Calculated properties

B diffusion along the Σ = 9 (221)[1-10] symmetric tilt boundary in body-centered cubic W was studied in DFT (r2SCAN) (remark: this method missed its lab check), where its boron interstitial migration energy in the [1-10] direction equals 1.23 eV and its boron interstitial migration energy in the [11-4] direction equals 2.42 eV.

migration of B atoms through the bulk rhodium lattice was studied in r²SCAN+rVV10 (remark: the same calculation in r2SCAN missed its lab check), where its diffusion barrier of interstitial B equals 2.23 eV.